DFT results

DFT-r2SCAN run on 4H-silicon carbide (space group P6₃mc), fluorine–fluorine complex (F(C)–Fᵢ), on the quasi-cubic site of C, net spin 1 μB at charge +1 and 0 μB at charge 0 (remark: such values missed their lab check) finished: relaxation energy (charge +1, from the geometry of charge 0) = 0.14 eV, Huang Rhys factor (charge +1, from the geometry of charge 0) = 1.7, effective phonon energy (charge +1, along the +1/0 configuration coordinate) = 52 meV, relaxation energy (charge 0, from the geometry of charge +1) = 0.14 eV, Huang Rhys factor (charge 0, from the geometry of charge +1) = 1.7, effective phonon energy (charge 0, along the +1/0 configuration coordinate) = 50 meV